Within transition-state theory with Eckart tunneling on ωB97M-V//ωB97X-D3(BJ), gas-phase ligand exchange between WO(CH3)3Cl and Al(CH3)3 to form WO(CH3)4 and Al(CH3)2Cl (remark: not checked against measurements; overstated, as the saddle lies below the reactants) is found to have a log10(k∞/cm³ molecule⁻¹ s⁻¹) at 100 °C of -11.0, a log10(k∞/cm³ molecule⁻¹ s⁻¹) at 200 °C of -12.1, a log10(k∞/cm³ molecule⁻¹ s⁻¹) at 300 °C of -12.9 and a log10(k∞/cm³ molecule⁻¹ s⁻¹) at 400 °C of -13.3.

Within DLPNO-CCSD(T)/CBS//B3LYP-D4 plus ωB97M-V/SMD solvation, the aqueous etch step in which HF breaks the Si-N bond of SiF2-NH in silicon nitride modeled as the ring cluster SiF2NH(SiH2NH) (3 additional explicit H₂O, etchant at 1 mol L⁻¹, associative reaction path) (remark: this method missed its lab check; the change with temperature is unreliable; ωB97M-V's Si-N barriers are far below those from measured etch rates) is found to have a per-bond log10 TST rate (rate in s⁻¹) for 1 M etchant at T = 80 °C of 5.7.

a CuInP2S6-type monolayer of CuLaP2S6 (in a form with the mobile ion in the middle plane, moved towards the phosphorus, on the polar form's lattice) was studied in LDA (remark: not checked against measurements), where its energy difference from the polar phase equals 238.37 meV per 10-atom cell.

In_N in divanadium nitride in P-31m, No. 162 (most stable of the symmetry-inequivalent sites, chemical-potential limits from the pure elements or the onset of spontaneous vacancies, other compounds neglected) was studied in PBEsol on r²SCAN geometries (remark: not checked against measurements), where its In impurity formation energy in the V-rich limit, referenced to bulk In equals 6.35 eV and its In impurity formation energy in the N-rich limit, referenced to bulk In equals 9.73 eV.

The reaction O-Zr(NEtMe)(OH)2* + H2O → O-Zr(OH)3* + HNEtMe (co-reactant's ligand exchange; following O-H* + Zr(NEtMe)4 → O-Zr(NEtMe)3* + HNEtMe and then O-Zr(NEtMe)3* + H2O → O-Zr(NEtMe)2(OH)* + HNEtMe and then O-Zr(NEtMe)2(OH)* + H2O → O-Zr(NEtMe)(OH)2* + HNEtMe; the grafted Zr is bonded to one O and one OH of the surface) on α-cristobalite SiO2(101) slab with 4.9 single Si–OH groups per square nanometer of surface (A_cell = 1.63 nm²) was studied in RPBE//r²SCAN+rVV10 (remark: r2SCAN+rVV10 missed its lab check on barriers), where its forward barrier from the adsorbed state equals 0.19 eV, its energy of the activated complex with the isolated reactants taken as zero equals 0.11 eV, its reverse activation barrier Ea,r with respect to the adsorbed products equals 0.87 eV and its overall kinetic barrier (largest E_later − E_earlier over all pairs of states, counting desorption) equals 0.19 eV.

C on O's site next to F on O's site in α-Al2O3 in R-3c (charge 0, spin 1/2, about C1 symmetry) was studied in r²SCAN on HSE06 geometries, where its summed spin population Σρ(Al) equals 0.10 electrons, its summed spin population Σρ(C) equals 0.74 electrons, its summed spin population Σρ(F) equals 0.00 electrons and its summed spin population Σρ(O) equals 0.17 electrons.

A Ga atom (bonded to 4 O; 2.49 Å from the defect) at interstitial H (charge -1; as a hydroxyl; nearest metals Zn at 2.5 Å, Ga at 2.5 Å, Zn at 2.6 Å, Zn at 2.7 Å and Zn at 3.0 Å) in amorphous gallium-zinc oxide (1:2 Ga:Zn) was studied in r2SCAN (remark: not checked against measurements; a learned potential made the glass; metals trap two of the electrons, and in HSE06 such forms are almost never as stable as charge +1; includes a lasting rearrangement of the glass; without the cell's charged background, about 0.2 eV higher per unit of positive charge; with the core hole its sign may differ), where its Ga 1s binding energy shift in the initial-state approximation, relative to the Ga mean in the pristine film equals 0.23 eV and its initial-state Ga 1s core-level binding energy shift relative to the same atom in the defect-free structure equals 0.30 eV.

Within r2SCAN, Sn on an interfacial Si site (coincidence interface, Si-terminated CoSi2(111) / Ru(0001)) (Si site, d = 2.5 Å from interface, 0.86 nm²/solute atom, surface cells 7:13, twist θ = 5.2°, ε(Ru) = 2% and 2%) (remark: not checked against measurements; an idealized interface, with no sites tried inside the Ru) is found to have a segregation energy E_seg (zero: solute substituting in bulk CoSi2, negative: bound) of 0.28 eV.

A neutral As atom on N's site in hydrogen-terminated GaN(000-1) surface (3/4 ML H, 1.05 nm² supercell) was studied in r²SCAN+rVV10, where its Bader charge of the As atom (in the top atomic layer (a covered site)) equals -0.47 e, its Bader charge of the As atom (in the top atomic layer (a threefold site)) equals -0.89 e, its Bader charge of the As atom in the third atomic layer equals -1.04 e and its Bader charge of the As atom in the fifth atomic layer equals -1.02 e.

the reaction MoO2Br2* → MoOBr2* + O* on Si-terminated tetragonal MoSi2(112) precovered with 4.0 N(CH3)2 per nm² (1.24 nm² cell) was studied in harmonic transition-state theory on rev-vdW-DF2 (remark: this method missed its lab check on clean surfaces' barriers; the surface itself rearranges; may be too fast, as any rise to the separated fragments isn't counted), where its 200 °C forward rate constant, log10(k/s⁻¹) equals 9.7, its 300 °C forward rate constant, log10(k/s⁻¹) equals 10.2 and its 400 °C forward rate constant, log10(k/s⁻¹) equals 10.7.

Within r2SCAN, wurtzite GaN with Zn on 12.5% of the cation sites and W on 4.17% of the cation sites (stress-free, one quasi-random Ga40Zn6W2N48 cell, uniform polarization reversal through the layered hexagonal structure) (remark: not checked against measurements) is found to have a ΔEsw (switching barrier) of 375.5 meV per formula unit, an energy offset of the reversed-polarization state from the starting state, without dopant migration of 4.4 meV per formula unit and a Ps along c (ΔP/2) of 131.1 μC/cm².

Within r²SCAN+rVV10, the etch step (*N)2(*NH)SiF + HF(g) + H2O(g) → (*N)2SiF2···*NH2 + H2O(g) (HF adding across the Si-N back bond (to *NH), with H2O as the proton's relay; biaxially strained by -2%) on (0001) surface of β-Si3N4 terminated by NH2 (6.0 nm⁻²) and NH (6.0 nm⁻²) (A_cell = 1.44 nm²) is found to have a vacuum-aligned HOMO level of the starting slab of -4.36 eV and a lowest unoccupied level of the slab relative to the vacuum level before reaction of -0.57 eV.

a ferroelectric Pca2_1 Hf0.5Zr0.5O2(001) film sandwiched between Ti-terminated TiN(111) electrodes under short-circuit conditions (8-cation-plane film, ordered alloy, TiN (rock salt) strained in-plane to the film, abrupt interfaces, single domain, P referenced to cubic fluorite, Ta replacing the metal in the electrode's interfacial plane at the top interface, P pointing toward the top interface) was studied in r²SCAN+rVV10 (remark: not checked against measurements; the reference film became distorted at an interface), where its top-interface electron Schottky barrier shift with respect to the unmodified interface equals 0.94 eV.

the reaction Mo((CH3)3CN)2Cl2* → Mo((CH3)3CN)Cl2* + (CH3)3CN* on Mo(110) precovered with 24.0 B per nm² (1.75 nm² cell) was studied in optB88-vdW//rev-vdW-DF2 (remark: the same calculation in rev-vdW-DF2 missed its lab check on clean surfaces' barriers; an adsorbed state may be short-lived; the barrier may be far too high, as the path may not begin at the reactant's lowest pose; the search may have missed a lower arrangement of the layer), where its forward barrier Ea,fwd, referenced to the adsorbed reactant equals 2.07 eV.

An In atom (with a share of the trapped electrons; neighbours O at 2.05, 2.12 and 2.35 Å; nearest metal In at 2.77 Å; 2.67 Å from the defect) at interstitial H (charge -1; as a hydroxyl; nearest metals Zn at 2.4 Å, Zn at 2.5 Å, In at 2.7 Å, In at 2.8 Å and In at 3.0 Å) in amorphous indium-zinc oxide (2:1 In:Zn) was studied in HSE06 ΔSCF on r²SCAN geometries (remark: not checked against measurements; a learned potential made the glass; metals trap two of the electrons, and in HSE06 such forms are almost never as stable as charge +1; includes a lasting rearrangement of the glass; without the cell's charged background, about 0.2 eV higher per unit of positive charge), where its core-electron binding energy shift ΔCEBE of In 3d from the In mean in the defect-free film equals 0.02 eV.

The Ge_Al–B_Al center in aluminum nitride (charge 0, spin 1/2, about C1 symmetry, nucleus: Al with 4 N at 1.88 to 1.89 Å, 3.18 Å from the atom with the most spin) was studied in r²SCAN on HSE06 geometries (remark: this charge is never the stable one), where its aluminum-27 nuclear quadrupole coupling eQV_zz/h equals 1.52 MHz and its atomic spin population (Voronoi partitioning) equals 0.009 electrons.